Computed values

Formula & Space group & Theory & Result \\
\hline
Pt2Ti13N12 & R-3m & r2SCAN & formation energy from the elements -1.81 eV atom⁻¹ \\
RbBa3TaO6 & R-3c & r2SCAN & formation energy from the elements -2.89 eV atom⁻¹ \\
rhombohedral lanthanum aluminum fluoride LaAlF6 & R-3, no. 148 & r2SCAN & ρ 5.11 g/cm^3; energy above the convex hull of competing phases 40 meV atom⁻¹; cohesive energy 5.75 eV atom⁻¹ \\
triclinic Li4Fe4V4O15(OH) & P1, no. 1 & r2SCAN+U & calculated min. direct gap 1.57 eV \\